1. Rb$_{2}$NaMnO$_{4}$ in #11: r2SCAN+U modulus of elasticity in shear 15.7 GPa, elastic modulus (E) 41.0 GPa, negative ratio of transverse to axial strain 0.30, density 3.75 g/cm^3, hydrostatic bulk modulus 33.7 GPa, universal anisotropy 2.5
2. Fe$_{2}$Pd$_{5}$Pt in #55: r2SCAN meta-GGA iron electric field gradient (V$_{zz}$) 0.83 ×10²¹ V/m², Fe-site field-gradient asymmetry parameter 0.20
3. Tl2AgCuSe4 in I-4: r2SCAN+rVV10 modulus of elasticity in shear 14.5 GPa, elastic modulus (E) 39.8 GPa, negative ratio of transverse to axial strain 0.38, density 6.91 g/cm^3, hydrostatic bulk modulus 53.8 GPa, universal anisotropy 1.3
4. La$_{2}$MoO$_{6}$ in #142: r2SCAN with spin–orbit coupling energy separation of the spin-split valence bands 0.00 meV, k-linear spin-splitting coefficient of the valence band 0.00 eV Å, CB spin splitting 0.00 meV, k-linear conduction-band spin-splitting coefficient 0.00 eV Å
5. WNiRhIr in I-4m2: r2SCAN meta-GGA ρλ product along the least favorable axis 11.2 ×10⁻¹⁶ Ω m²
6. Y$_{8}$PtTe$_{4}$Se$_{3}$ in #166: r2SCAN+rVV10 unscreened intraband plasma energy 2.24 eV, position of the lowest plasmon resonance 15.83 eV, fraction of incident sunlight absorbed by an opaque specimen 59 %, VLT (10 nm film) 57 %, hyperbolic bandwidth 0.00 eV, mean ε2 over 800–2500 nm (interband only, no Drude term) 21
7. TlIBr4 in C2/c: r2SCAN+rVV10 thallium electric field gradient (V$_{zz}$) -2.91 ×10²¹ V/m², Tl-site field-gradient asymmetry parameter 0.43, iodine electric field gradient (V$_{zz}$) 169 ×10²¹ V/m², I-site field-gradient asymmetry parameter 0.00, abs(C$_{Q}$) for I 2811 MHz, max. NQR freq. (I) 843 MHz
8. NdNi2Ge2 in I4/mmm, #139: r2SCAN meta-GGA D(E$_{F}$) 0.66 per eV per atom
9. AgZnPO4 in I-4: r2SCAN meta-GGA calculated direct gap E$_{g}$^dir 2.84 eV
10. β-PbF$_{2}$: r2SCAN meta-GGA Pb–F nearest-neighbor distance 2.56 Å
11. Hf$_{2}$ZnSi$_{2}$ in #12: r2SCAN meta-GGA reflectivity at 450 nm 49 %, reflectivity at 550 nm 51 %, reflectivity at 633 nm 52 %, reflectivity at 650 nm 52 %
12. Sr$_{2}$Ag$_{4}$ZnIn$_{3}$ in #115: r2SCAN meta-GGA density 6.85 g/cm^3
13. WMoTe$_{2}$Se$_{2}$ in #164: r2SCAN+rVV10 shifted to the HSE06 gap refractive index in the long-wavelength limit 3.74, optical dielectric constant 14.0, refractive index at 589 nm 4.30, long-wavelength Δn 0.777, birefringence value (Δn) at λ = 589 nm 0.964, direct-transition absorption onset at α = 1 × 10⁴ cm⁻¹ 1.57 eV
14. NaCa$_{2}$SbCl$_{8}$ in #10: r2SCAN+rVV10 valence-band separation E$_{v1}$ − E$_{v2}$ 0.80 eV
15. C$_{19}$H$_{17}$NS in #2: r2SCAN+rVV10 nitrogen electric field gradient (V$_{zz}$) -9.91 ×10²¹ V/m², N-site field-gradient asymmetry parameter 0.33, abs(C$_{Q}$) for N 4.90 MHz, max. NQR freq. (N) 4.08 MHz, sulfur electric field gradient (V$_{zz}$) -25.4 ×10²¹ V/m², S-site field-gradient asymmetry parameter 0.63
16. Mg$_{2}$ScUN$_{4}$ in #10: r2SCAN meta-GGA magnetic moment 0.00 μB per atom